formula, space group, case, method, remark, result, measured
BaKr2F6(112), "C2/m, No. 12", -, r2SCAN, -, surface formation energy 0.15 J m⁻², -
K3Ag5F16, "P422, No. 89", -, "an optimally tuned hybrid (PBE-based, with a spin-orbit correction)", -, calculated lowest direct band gap minus fundamental band gap from the optimally tuned hybrid 0.01 eV, -
PrCuO3, "Imma, No. 74", -, r2SCAN+U, -, volumetric mass density 7.38 g/cc; decomposition energy ΔEd (compound minus competing phases) 25 meV atom⁻¹, -
ScFeAsTe, "P3m1, No. 156", -, r2SCAN, -, energy gain of noncollinear order over the lowest collinear state 0.0 meV per magnetic atom; noncollinear stabilization energy with the crystal structure held fixed 0.0 meV per magnetic atom; stabilisation energy of non-coplanar magnetic order with respect to the lowest-energy planar or collinear order 0.0 meV per magnetic atom; stabilisation energy of the lowest-energy order found (collinear or non-collinear) with respect to the candidate's own magnetic order 0.0 meV per magnetic atom; resultant moment per magnetic site with spin orientations relaxed 0.00 μ_B; net magnetization after relaxing the spin orientations 0.00 T, -
Co2Ga3, "I4/mmm, No. 139", -, r2SCAN, the magnetic order is undecided, net spin moment 0.28 μ_B/atom, -
CrTiTaS2, "I4mm, No. 107", "double counting: fixed, bands: pbesol, kelvin: 600", PBEsol+DMFT at 600 K with a fixed double counting, -, magnetic-ion contribution to the states at the poorer edge of the DMFT gap (0 if there is no gap or a wide band sets it) 0.00 %, -
Ru3Pd, "Cmcm, No. 63", -, r2SCAN, -, V/N 13.8 Å3/atom, -
CaAgF4(100), "I4/mcm, No. 140", -, r2SCAN, -, surface formation energy 0.57 J m⁻², -
FeRuO4, Cmmm, -, HSE06, -, calculated smallest direct gap 1.00 eV, -
Mg2ZrO3, P31m, -, r2SCAN, -, calculated band gap 0.00 eV, -
Sn3Si3Bi, "P3, No. 143", -, r2SCAN, -, V/N 29.4 Å3/atom, -
Na3BO3, "P21/c, No. 14", -, r2SCAN, -, formation energy -2.14 eV/atom, -
CaPtGa2O5, "P1, No. 1", -, r2SCAN, -, formation energy -1.91 eV/atom, -
BaW4O12, "Im-3m, No. 229", -, r2SCAN, -, formation energy -2.45 eV/atom, -
TiTe2, "R-3m, No. 166", -, r2SCAN+rVV10, -, formation energy -0.82 eV/atom, TiTe2 (P-3m1): formation enthalpy -50.9 kcal/mol
Fe3(BO3)2, "Pnnm, No. 58", -, r2SCAN+U, -, net spin moment 0.00 μ_B/atom, -